First-principles data

Formula & Space group & System & Method & Remark & Result \\
\hline
(010) ordered Mg0.5Cd0.5Te surface & No. 12 & 4.2 Å thick & r2SCAN+D4+SOC & doubtful: it includes the strain energy of another functional's geometry & surface energy γ 0.38 J/m² \\
Ti5In2Bi & I4/mmm & Ag substituting for In, 1 in 8 & DFT-PBEsol & - & D(E) averaged from about 0.4 eV below to about 0.4 eV above EF 1.048 states/eV per atom \\